{"formula": "polar Pca2_1 Hf0.5Zr0.5O2(001) slab between the Ti faces of two TiN(111) electrodes shorted together", "case": "8 cation planes thick, ordered alloy, rock-salt TiN strained to fit the film, single domain, polarization counted from cubic fluorite, with Ge in place of all the outermost cations at its top interface, at the bottom electrode", "xc": "r2SCAN+rVV10", "remark": "this method missed its lab check; an interface reacted; includes any change in the interface's bonding", "change in electron barrier height on polarisation reversal (pointing away from the electrode minus towards it) [eV]": 0.55, "effective screening length λ [Å]": 0.054}
{"formula": "a shorted capacitor of polar (Pca21) Hf0.5Zr0.5O2 (001) on Ti-ended TiN(111) and under Pd(111)", "case": "8 cation planes thick, ordered alloy, rock-salt TiN and fcc Pd strained to fit the film, abrupt single-domain model, polarization counted from cubic fluorite, at the top electrode", "xc": "LDA on r2SCAN+rVV10 geometries", "remark": "the same calculation in r2SCAN+rVV10 missed its lab check; the top electrode is strained by up to 5.4%; includes any change in the interface's bonding", "change in electron barrier height on polarisation reversal (pointing away from the electrode minus towards it) [eV]": -1.20}
{"formula": "a shorted capacitor of polar (Pca21) Hf0.5Zr0.5O2 (001) between Mo(110) electrodes", "case": "10 cation planes thick, ordered alloy, bcc Mo strained to fit the film, abrupt single-domain model, polarization counted from cubic fluorite", "xc": "PBEsol with a finer k-mesh on r2SCAN+rVV10 geometries", "remark": "the same calculation in r2SCAN+rVV10 missed its lab check; includes any change in the interface's bonding", "change in electron barrier height on polarisation reversal (pointing away from the electrode minus towards it) [eV]": 0.11}
{"formula": "polar Pca2_1 Hf0.5Zr0.5O2(001) slab between the W faces of two WN(0001) electrodes shorted together", "case": "8-cation-plane slab with ordered cations, WN in the NiAs structure epitaxially strained to the slab, atomically abrupt contacts, no domain walls, zero of polarization at cubic fluorite", "xc": "PBEsol with a finer k-mesh on r2SCAN+rVV10 geometries", "remark": "the same calculation in r2SCAN+rVV10 missed its lab check; the electrode is strained by up to 7.2%; sensitive to spin; includes any change in the interface's bonding", "change in electron barrier height on polarisation reversal (pointing away from the electrode minus towards it) [eV]": -0.15}
{"formula": "capacitor at V = 0 (film: wurtzite Al0.86B0.14N (0001), both electrodes: TaN (111) with N termination)", "case": "single-domain film of 8 cation layers, zigzag-chain ordering of the minority cation, NaCl-type TaN coherently strained to the film", "xc": "PBEsol on r2SCAN+rVV10 geometries", "remark": "the same calculation in r2SCAN+rVV10 missed its lab check; an electrode reconstructed; an interface reacted; includes any change in the interface's bonding", "change in electron barrier height on polarisation reversal (pointing away from the electrode minus towards it) [eV]": -0.60}
{"formula": "short-circuited Ru(0001)/ZrO2(111)/Ru(0001) capacitor with a polar Pca2_1 film", "case": "abrupt-interface single-domain slab with 8 cation planes, film lattice imposed in plane on hcp Ru, zero of polarization at cubic fluorite", "xc": "RPBE on r2SCAN+rVV10 geometries", "remark": "the same calculation in r2SCAN+rVV10 missed its lab check; includes any change in the interface's bonding", "change in electron barrier height on polarisation reversal (pointing away from the electrode minus towards it) [eV]": -0.23}
{"formula": "polar Pca2_1 Hf0.5Zr0.5O2(001) slab between the B faces of two ZrB2(0001) electrodes shorted together", "case": "8-cation-plane slab with ordered cations, ZrB2 in the AlB2 structure epitaxially strained to the slab, atomically abrupt contacts, no domain walls, zero of polarization at cubic fluorite", "xc": "LDA on r2SCAN+rVV10 geometries", "remark": "the same calculation in r2SCAN+rVV10 missed its lab check; includes any change in the interface's bonding", "change in electron barrier height on polarisation reversal (pointing away from the electrode minus towards it) [eV]": -0.75}
{"formula": "short-circuited Ru/wz-AlN/Ru heterostructure with all layers (0001)-oriented", "case": "8 cation planes thick, hcp Ru strained to fit the film, abrupt single-domain model, with 2/3 N added for each outermost cation at its top interface, at the bottom electrode", "xc": "TASK on r2SCAN+rVV10 geometries", "remark": "the same calculation in r2SCAN+rVV10 missed its lab check; includes any change in the interface's bonding", "change in electron barrier height on polarisation reversal (pointing away from the electrode minus towards it) [eV]": 0.00}
{"formula": "a shorted capacitor of wurtzite Al0.86Sc0.14N (0001) between N-ended WN(0001) electrodes", "case": "8 cation planes thick, ordered alloy with zigzag chains of the rarer cation, NiAs-type WN strained to fit the film, abrupt single-domain model", "xc": "TASK on r2SCAN+rVV10 geometries", "remark": "the same calculation in r2SCAN+rVV10 missed its lab check; an electrode reconstructed; includes any change in the interface's bonding", "change in electron barrier height on polarisation reversal (pointing away from the electrode minus towards it) [eV]": -0.38}
{"formula": "short-circuited W(110)/Hf0.5Zr0.5O2(001)/W(110) capacitor with a polar Pca2_1 film", "case": "8 cation planes thick, ordered alloy, bcc W strained to fit the film, abrupt single-domain model, polarization counted from cubic fluorite, with Hf in place of all the outermost cations at its top interface, at the top electrode", "xc": "LDA on r2SCAN+rVV10 geometries", "remark": "the same calculation in r2SCAN+rVV10 missed its lab check; includes any change in the interface's bonding", "change in electron barrier height on polarisation reversal (pointing away from the electrode minus towards it) [eV]": -0.46}
{"formula": "polar Pca2_1 Hf0.5Zr0.5O2(001) slab between the Ta faces of two TaN(111) electrodes shorted together", "case": "8 cation planes thick, ordered alloy, rock-salt TaN strained to fit the film, abrupt single-domain model, polarization counted from cubic fluorite, with 1/2 O removed for each outermost cation at its top interface, at the bottom electrode", "xc": "LDA on r2SCAN+rVV10 geometries", "remark": "the same calculation in r2SCAN+rVV10 missed its lab check; an electrode reconstructed; includes any change in the interface's bonding", "change in electron barrier height on polarisation reversal (pointing away from the electrode minus towards it) [eV]": -0.79}
{"formula": "parallel-plate capacitor of wurtzite-type Al0.67Sc0.33N(0001) with both W(110) plates grounded", "case": "8 cation planes thick, ordered alloy with zigzag chains of the rarer cation, bcc W strained to fit the film, abrupt single-domain model, with 1 N added for each outermost cation at its top interface, at the bottom electrode", "xc": "PBEsol on r2SCAN+rVV10 geometries", "remark": "the same calculation in r2SCAN+rVV10 missed its lab check; an electrode reconstructed; includes any change in the interface's bonding", "change in electron barrier height on polarisation reversal (pointing away from the electrode minus towards it) [eV]": -0.26}
{"formula": "shorted capacitor of polar (Pca21) Hf0.5Zr0.5O2 (001) on Ti-ended TiN(111) and under RuAl(110)", "case": "8 cation planes thick, ordered alloy, rock-salt TiN and CsCl-type RuAl strained to fit the film, abrupt single-domain model, polarization counted from cubic fluorite, at the top electrode", "xc": "PBEsol on r2SCAN+rVV10 geometries", "remark": "the same calculation in r2SCAN+rVV10 missed its lab check; includes any change in the interface's bonding", "change in electron barrier height on polarisation reversal (pointing away from the electrode minus towards it) [eV]": -0.31}
{"formula": "polar orthorhombic Hf0.5Zr0.5O2(111) thin film (space group Pca2_1) with platinum (111) top and bottom electrodes shorted together", "case": "6 cation planes thick, ordered alloy, fcc Pt strained to fit the film, abrupt single-domain model, polarization counted from cubic fluorite, with W in place of all the outermost cations and 1 O added for each outermost cation at its top interface, at the top electrode", "xc": "PBEsol on r2SCAN+rVV10 geometries", "remark": "the same calculation in r2SCAN+rVV10 missed its lab check; an electrode reconstructed; sensitive to spin; includes any change in the interface's bonding", "change in electron barrier height on polarisation reversal (pointing away from the electrode minus towards it) [eV]": 0.33}
{"formula": "polar Pca2_1 ZrO2(001) slab between the Ti faces of two TiN(111) electrodes shorted together", "case": "8 cation planes thick, rock-salt TiN strained to fit the film, abrupt single-domain model, polarization counted from cubic fluorite, with 1/2 O added and 1/2 H added for each outermost cation at its top interface, at the bottom electrode", "xc": "spin-polarized r2SCAN+rVV10 on geometries relaxed without spin", "remark": "the same calculation in r2SCAN+rVV10 missed its lab check; a band edge is near the Fermi level in r2SCAN+rVV10, so carriers may spill into the film; electrons in the film probably pin an interface's barrier; includes any change in the interface's bonding", "change in electron barrier height on polarisation reversal (pointing away from the electrode minus towards it) [eV]": 0.63}
{"formula": "polar Pca2_1 HfO2(001) slab between the Ti faces of two TiB2(0001) electrodes shorted together", "case": "MFM stack with abrupt interfaces, single-domain FE of 8 cation layers, AlB2-type TiB2 strained to the FE lattice, P counted from nonpolar cubic fluorite", "xc": "r2SCAN+rVV10", "remark": "this method missed its lab check; includes any change in the interface's bonding", "change in electron barrier height on polarisation reversal (pointing away from the electrode minus towards it) [eV]": 0.43, "effective screening length λ [Å]": 0.038}
{"formula": "a shorted capacitor of wurtzite Al0.86B0.14N (0001) between Pt(111) electrodes", "case": "8 cation planes thick, ordered alloy with zigzag chains of the rarer cation, fcc Pt strained to fit the film, abrupt single-domain model", "xc": "TASK on r2SCAN+rVV10 geometries", "remark": "the same calculation in r2SCAN+rVV10 missed its lab check; an electrode reconstructed; includes any change in the interface's bonding", "change in electron barrier height on polarisation reversal (pointing away from the electrode minus towards it) [eV]": 0.04}
{"formula": "capacitor at V = 0 (film: wurtzite Al0.67Sc0.33N (0001), both electrodes: TiN (111) with Ti termination)", "case": "8 cation planes thick, ordered alloy with zigzag chains of the rarer cation, rock-salt TiN strained to fit the film, single domain, with 1/3 O added for each outermost cation at its top interface, at the top electrode", "xc": "PBEsol with a finer k-mesh on r2SCAN+rVV10 geometries", "remark": "the same calculation in r2SCAN+rVV10 missed its lab check; the electrode is strained by up to 5.6%; an interface reacted; sensitive to spin; carriers spilled into the film in r2SCAN+rVV10, so barriers and fields reflect a pinned band edge, not the interface; includes any change in the interface's bonding", "change in electron barrier height on polarisation reversal (pointing away from the electrode minus towards it) [eV]": -1.61}
{"formula": "a shorted capacitor of wurtzite AlN (0001) between Ti-ended TiN(111) electrodes", "case": "8 cation planes thick, rock-salt TiN strained to fit the film, abrupt single-domain model, with 1/3 N removed for each outermost cation at its top interface, at the top electrode", "xc": "PBEsol with a finer k-mesh on r2SCAN+rVV10 geometries", "remark": "the same calculation in r2SCAN+rVV10 missed its lab check; sensitive to spin; includes any change in the interface's bonding", "change in electron barrier height on polarisation reversal (pointing away from the electrode minus towards it) [eV]": -0.67}
{"formula": "parallel-plate capacitor of wurtzite-type Al0.67Sc0.33N(0001) with both Mo(110) plates grounded", "case": "8 cation planes thick, ordered alloy with zigzag chains of the rarer cation, bcc Mo strained to fit the film, abrupt single-domain model, with Pt in place of the metal of the electrode's first plane at its top interface, at the bottom electrode", "xc": "RPBE on r2SCAN+rVV10 geometries", "remark": "the same calculation in r2SCAN+rVV10 missed its lab check; an electrode reconstructed; includes any change in the interface's bonding", "change in electron barrier height on polarisation reversal (pointing away from the electrode minus towards it) [eV]": -0.27}
{"formula": "short-circuited Ru(0001)/Hf0.5Zr0.5O2(111)/Ru(0001) capacitor with a polar Pca2_1 film", "case": "6 cation planes thick, ordered alloy, hcp Ru strained to fit the film, abrupt single-domain model, polarization counted from cubic fluorite, with V in place of all the outermost cations and 1/2 O added for each outermost cation at its top interface, at the bottom electrode", "xc": "LDA on r2SCAN+rVV10 geometries", "remark": "the same calculation in r2SCAN+rVV10 missed its lab check; sensitive to spin; includes any change in the interface's bonding", "change in electron barrier height on polarisation reversal (pointing away from the electrode minus towards it) [eV]": -0.14}
{"formula": "a shorted capacitor of tetragonal (P4mm) KNbO3 (001) between Fe(001) electrodes", "case": "17 cation planes thick, ending in KO, bcc Fe strained to fit the film, abrupt single-domain model", "xc": "RPBE on r2SCAN+rVV10 geometries", "remark": "the same calculation in r2SCAN+rVV10 missed its lab check; sensitive to the k-mesh; carriers spilled into the film in r2SCAN+rVV10, so barriers and fields reflect a pinned band edge, not the interface; includes any change in the interface's bonding", "change in electron barrier height on polarisation reversal (pointing away from the electrode minus towards it) [eV]": 0.77}
{"formula": "MFM capacitor of tetragonal (P4mm) PbZr0.5Ti0.5O3 (001) with its Co-terminated CoAl(001) top and bottom electrodes shorted", "case": "17 cation planes thick, ending in PbO, ordered alloy, CsCl-type CoAl strained to fit the film, abrupt single-domain model", "xc": "LDA on r2SCAN+rVV10 geometries", "remark": "the same calculation in r2SCAN+rVV10 missed its lab check; sensitive to spin; a band edge may be pinned at the Fermi level; includes any change in the interface's bonding", "change in electron barrier height on polarisation reversal (pointing away from the electrode minus towards it) [eV]": 0.77}
{"formula": "Pca2_1-phase Hf0.5Zr0.5O2(001) slab between two NbN(001) contacts held at the same potential", "case": "ordered alloy, 8 cation layers thick, NbN (NaCl structure) strained to the film's in-plane lattice, single-domain state, abrupt interfaces, polarization zero at cubic fluorite", "xc": "RPBE on r2SCAN+rVV10 geometries", "remark": "the same calculation in r2SCAN+rVV10 missed its lab check; the electrode is strained by up to 6.6%; includes any change in the interface's bonding", "change in electron barrier height on polarisation reversal (pointing away from the electrode minus towards it) [eV]": 1.11}
{"formula": "a shorted capacitor of wurtzite Al0.67Sc0.33N (0001) between Ru(0001) electrodes", "case": "8 cation planes thick, ordered alloy with zigzag chains of the rarer cation, hcp Ru strained to fit the film, abrupt single-domain model, with 2/3 N added for each outermost cation at its top interface, at the top electrode", "xc": "r2SCAN+rVV10", "remark": "this method missed its lab check; includes any change in the interface's bonding", "change in electron barrier height on polarisation reversal (pointing away from the electrode minus towards it) [eV]": 0.32, "effective screening length λ [Å]": 0.014}
{"formula": "parallel-plate capacitor of wurtzite-type Al0.67Sc0.33N(0001) with both Pt(111) plates grounded", "case": "8 cation planes thick, ordered alloy with zigzag chains of the rarer cation, fcc Pt strained to fit the film, abrupt single-domain model, with Ti in place of the metal of the electrode's first plane at its top interface, at the top electrode", "xc": "r2SCAN+rVV10", "remark": "this method missed its lab check; an electrode reconstructed; includes any change in the interface's bonding", "change in electron barrier height on polarisation reversal (pointing away from the electrode minus towards it) [eV]": -0.31, "effective screening length λ [Å]": -0.013}
{"formula": "polar orthorhombic Hf0.5Zr0.5O2(001) thin film (space group Pca2_1) with niobium (001) top and bottom electrodes shorted together", "case": "t_FE = 8 cation layers, cation-ordered, Nb (bcc) strained to the FE, abrupt interfaces, single domain, P referenced to Fm-3m fluorite", "xc": "r2SCAN+rVV10", "remark": "this method missed its lab check; includes any change in the interface's bonding", "change in electron barrier height on polarisation reversal (pointing away from the electrode minus towards it) [eV]": 0.33, "effective screening length λ [Å]": 0.029}
{"formula": "capacitor at V = 0 (film: wurtzite Zn0.67Mg0.33O (0001), both electrodes: TaC (111) with C termination)", "case": "ferroelectric: 8 cation layers, single domain, ordering: zigzag minority-cation chains, electrodes: rock-salt TaC strained to the ferroelectric, interfaces: abrupt", "xc": "RPBE on r2SCAN+rVV10 geometries", "remark": "the same calculation in r2SCAN+rVV10 missed its lab check; a band edge is near the Fermi level in r2SCAN+rVV10, so carriers may spill into the film; includes any change in the interface's bonding", "change in electron barrier height on polarisation reversal (pointing away from the electrode minus towards it) [eV]": -1.81}
{"formula": "short-circuited Cu(111)/HfO2(001)/Cu(111) capacitor with a polar Pca2_1 film", "case": "8-cation-layer monodomain film, abrupt interfaces, face-centered cubic copper strained to match, cubic fluorite as the polarization reference", "xc": "PBEsol on r2SCAN+rVV10 geometries", "remark": "the same calculation in r2SCAN+rVV10 missed its lab check; the electrode is strained by up to 5.3%; includes any change in the interface's bonding", "change in electron barrier height on polarisation reversal (pointing away from the electrode minus towards it) [eV]": -0.57}
{"formula": "polar Pca2_1 Hf0.5Zr0.5O2(001) slab between the O faces of two IrO2(100) electrodes shorted together", "case": "8 cation planes thick, ordered alloy, rutile IrO2 strained to fit the film, abrupt single-domain model, polarization counted from cubic fluorite, with 1/2 O added and 1/2 H added for each outermost cation at its top interface, at the top electrode", "xc": "spin-polarized r2SCAN+rVV10 on geometries relaxed without spin", "remark": "the same calculation in r2SCAN+rVV10 missed its lab check; sensitive to spin; includes any change in the interface's bonding", "change in electron barrier height on polarisation reversal (pointing away from the electrode minus towards it) [eV]": 0.06}
{"formula": "tetragonal (P4mm) BaTiO3(001) sandwiched between short-circuited Pt(001) electrodes", "case": "25 cation layers, BaO-terminated, fcc Pt electrodes clamped to the film's in-plane lattice, abrupt interfaces, single-domain state", "xc": "PBEsol with a finer k-mesh on r2SCAN+rVV10 geometries", "remark": "the same calculation in r2SCAN+rVV10 missed its lab check; includes any change in the interface's bonding", "change in electron barrier height on polarisation reversal (pointing away from the electrode minus towards it) [eV]": -0.48}
{"formula": "a shorted capacitor of wurtzite Al0.86Sc0.14N (0001) between Ir(111) electrodes", "case": "8 cation planes thick, ordered alloy with zigzag chains of the rarer cation, fcc Ir strained to fit the film, abrupt single-domain model", "xc": "LDA on r2SCAN+rVV10 geometries", "remark": "the same calculation in r2SCAN+rVV10 missed its lab check; includes any change in the interface's bonding", "change in electron barrier height on polarisation reversal (pointing away from the electrode minus towards it) [eV]": -0.28}